DFT results

Task: estimate the HISS result for Sc2CrH6 [Fm-3m].
Answer: electron band mass 0.55 m_e

Q: What does DFT (r2SCAN) give for HfNb$_{2}$WN$_{4}$ [P-6m2, hexagonal]?
A: The cell length a is 2.975 Å and the lattice parameter c is 11.20 Å.

Q: What does PET-OMat-S (machine-learned potential) give for the neutral V$_\text{W}$ defect (site 2 of 2) in Ta$_{2}$W$_{3}$C$_{5}$ [Amm2, orthorhombic] (30-atom cell, from the pure elements)?
A: The formation energy E$_{f}$ is 5.87 eV.

Task: estimate the GAM result for gamma-molybdenum monocarbide.
Answer: N(E) within ~0.4 eV of E$_{F}$ 0.238 states/eV per atom

Q: What does HSEsol give for substitutional vanadium on the tungsten site in tetragonal tungstic oxide [P4/nmm, tetragonal] (1 in 8)?
A: The calculated largest spacing between adjacent energy levels near the Fermi level is 2.125 eV and the calculated energy gap between occupied and unoccupied states is 0.000 eV.
In the lab, undoped WO3 (P21/c) shows a band gap of 2.7 eV.

Q: What does DFT (PBEsol) give for a (110)-oriented PtNiAl$_{2}$ surface [Fm-3m, cubic] (8.4 Å film)?
A: The work function is 4.85 eV.

Task: estimate the DFT (r2SCAN) result for Na substituting for Sc in rock-salt ScS [Fm-3m] (1 in 16).
Answer: substitutional energy 0.38 eV

Q: What does v2-sregTM give for PtNi$_{3}$Si$_{2}$ [P4mm, tetragonal]?
A: The N(E) within ~0.4 eV of E$_{F}$ is 0.241 states/eV per atom.

Task: estimate the hybrid DFT (HSE06) result for a (10-10) thin film of Ag$_{2}$CrO$_{2}$ (about 10 Å thick, with Au for the outermost Ag).
Answer: calculated band gap 0.00 eV

Q: What does WC give for the Fe$_\text{Cu}$ defect in Ru$_{2}$NiCu [P4/mmm, tetragonal] (1 in 9)?
A: The N(E) within ~0.4 eV of E$_{F}$ is 1.281 states/eV per atom, the spin polarization near the Fermi level is -0.42 % and the largest local spin magnetic moment μ$_{spin}$ is 2.388 μB.

Q: What does DFT (r2SCAN) give for the Bi$_\text{Se}$ defect (site 4 of 5) in ordered HfS$_{0.5}$Se$_{1.25}$Te$_{0.25}$ [Pm, monoclinic] (1 in 20) (remark: doubtful: it includes the strain energy of another functional's geometry)?
A: The substitutional energy is 3.19 eV.

Task: estimate the r²SCAN+rVV10 result for Ir substituting for Co in CoNi2Zn [I4/mmm] (1 in 8).
Answer: N(E) within ~0.4 eV of E$_{F}$ 0.770 states/eV per atom, spin polarization near the Fermi level -57.81 %, total magnetic moment per cell 21.43 μB and largest local spin magnetic moment μ$_{spin}$ 2.007 μB

Q: What does HISS give for a (11-20)-oriented LiMnIrO$_{6}$ surface [P312, trigonal] (10.0 Å film) (remark: doubtful: this k-mesh is coarse for a metal)?
A: The EA is 6.40 eV.

Q: What does DFT (r2SCAN) give for the Cl$_\text{O}$ defect in Cs$_{3}$IrO$_{4}$ [I4/mmm, tetragonal] (1 in 16)?
A: The substitutional energy is -0.15 eV.

Q: What does DFT-LDA give for the neutral V$_\text{Mo}$ defect in MoPd$_{2}$Au$_{2}$ [P-3m1, trigonal] (35-atom cell)?
A: The N(E) within ~0.4 eV of E$_{F}$ is 0.603 states/eV per atom.

Task: estimate the hybrid DFT (HSE06) result for a neutral Pt vacancy in Fe3CoPtNi3 [Fmmm] (32-atom cell).
Answer: N(E) within ~0.4 eV of E$_{F}$ 0.290 states/eV per atom, spin polarization near the Fermi level -32.77 %, total magnetic moment per cell 55.64 μB and largest local spin magnetic moment μ$_{spin}$ 3.377 μB

Q: What does GW (G₀W₀@r²SCAN) give for Co2TiO4 [Imma] (remark: not the ground state)?
A: The calculated largest spacing between adjacent energy levels near the Fermi level is 1.534 eV and the calculated energy gap between occupied and unoccupied states is 1.534 eV.

Task: estimate the DFT (PBEsol) result for HfMnSi [Pnma, orthorhombic].
Answer: cell length a 6.450 Å, unit cell dimension b 3.619 Å and lattice parameter c 7.506 Å

Task: estimate the DFT (r2SCAN) result for a neutral Pt vacancy in RhPtAl2 [Cmmm] (32-atom cell, from the pure elements).
Answer: formation energy E$_{f}$ 1.74 eV

Task: estimate the DFT-LDA result for the Sn$_\text{Mg}$ defect (12-fold site) in dimagnesium silicide (Mg$_{2}$Si) [Pnma, orthorhombic] (1 in 16) (remark: doubtful: it includes the strain energy of another functional's geometry).
Answer: substitutional energy 0.67 eV

Q: What does DFT (PBEsol) give for ordered BeCdS$_{0.5}$Te$_{1.5}$ [Pmm2, orthorhombic]?
A: The electron band mass is 0.16 m_e.

Q: What does MS1 give for ordered Zr$_{0.5}$Ti$_{0.5}$NbMn$_{4}$ [P3m1, trigonal] (remark: doubtful: the cells may be in different spin or electronic states, so their differences needn't come from the stated change)?
A: The N(E) within ~0.4 eV of E$_{F}$ is 1.287 states/eV per atom.

Q: What does evGW0@r²SCAN give for Cu$_{2}$CdSiS$_{2}$Se$_{2}$ [C2, monoclinic]?
A: The calculated largest spacing between adjacent energy levels near the Fermi level is 1.351 eV and the calculated energy gap between occupied and unoccupied states is 1.351 eV.

Task: estimate the DFT (r2SCAN) result for the neutral V$_\text{Al}$ defect in ordered In$_{0.6}$Al$_{0.4}$Sb [Cm, monoclinic] (30-atom cell, from the pure elements) (remark: doubtful).
Answer: formation energy E$_{f}$ 2.75 eV